DFT results

## reconstructed bare monoclinic HfO2(001) with 5.7 nm⁻² of O sites then each taken by 2 Cl, recoil ejection of HfCl from the surface, kick along the outward normal to the group HfCl as a whole, which has 2 Hf-O and 3 Hf-Cl bonds to the surface and whose Hf lies 2.26 Å below the highest atom, 1.06 nm² cell at 0 K
RPBE on r2SCAN geometries results
remark: not checked against measurements
unrelaxed binding energy of HfCl (cost of removal as a neutral unit, all atoms fixed): 15.64 eV

## Cl-for-OH exchanged (5.4 nm⁻²) reconstructed amorphous Al2O3 with OH, recoil ejection of AlCl2 from the surface, kick along the outward normal to the group AlCl2 as a whole, which has 2 Al-O bonds to the surface and whose Al lies 1.77 Å below the highest atom, 1.11 nm² cell at 0 K
r2SCAN results
remark: not checked against measurements; a learned potential made the glass
unrelaxed binding energy of AlCl2 (cost of removal as a neutral unit, all atoms fixed): 8.02 eV